Computed values

[r2SCAN] Na2LaYS4 (#10): electron density of states mass = 0.85 m_e, effective density of conduction states at 300 K = 2e+19 per cm³, distance to the next conduction band = 0.09 eV, hole mass = 1.7 m_e, hole density of states mass = 5.3 m_e, effective density of valence states at 300 K = 3.1e+20 per cm³
[r2SCAN] KH2PO4 (#122): electron density of states mass = 0.52 m_e, effective density of conduction states at 300 K = 9.3e+18 per cm³, distance to the next conduction band = 2.32 eV, hole mass = 20 m_e, hole density of states mass = 27 m_e, effective density of valence states at 300 K = 3.5e+21 per cm³
[r2SCAN+rVV10] K3AlS3 (#12): electron density of states mass = 0.39 m_e, effective density of conduction states at 300 K = 6.2e+18 per cm³, distance to the next conduction band = 1.31 eV, hole mass = 5.2 m_e, hole density of states mass = 4.6 m_e, effective density of valence states at 300 K = 2.5e+20 per cm³
[r2SCAN] SrCe2Se2F4 (#139): electron density of states mass = 3.5 m_e, effective density of conduction states at 300 K = 1.7e+20 per cm³, distance to the next conduction band of its spin = 0.01 eV, hole mass = 6.0 m_e, hole density of states mass = 5.7 m_e, effective density of valence states at 300 K = 3.4e+20 per cm³
[r2SCAN+rVV10] Tc(CO)3(OH)·H2O (I-4): electron density of states mass = 3.7 m_e, effective density of conduction states at 300 K = 1.8e+20 per cm³, distance to the next conduction band = 0.08 eV, hole density of states mass = 27 m_e, effective density of valence states at 300 K = 3.4e+21 per cm³, distance to the next valence band = 0.00 eV
[r2SCAN] TbYCu2O4 (#164): electron density of states mass = 1.8 m_e, effective density of conduction states at 300 K = 6.1e+19 per cm³, distance to the next conduction band = 0.50 eV, hole mass = 3.5 m_e, hole density of states mass = 13 m_e, effective density of valence states at 300 K = 1.2e+21 per cm³
[r2SCAN+rVV10] CaPbSe2 (#123): electron density of states mass = 0.32 m_e, effective density of conduction states at 300 K = 4.5e+18 per cm³, distance to the next conduction band = 0.31 eV, hole mass = 0.15 m_e, hole density of states mass = 0.22 m_e, effective density of valence states at 300 K = 2.6e+18 per cm³
[r2SCAN+U+rVV10] Rb6VCl8 (#225): electron density of states mass = 0.34 m_e, effective density of conduction states at 300 K = 5e+18 per cm³, distance to the next conduction band of its spin = 0.69 eV, distance to the conduction bottom of the other spin = 0.09 eV, hole mass = 31 m_e, hole density of states mass = 18 m_e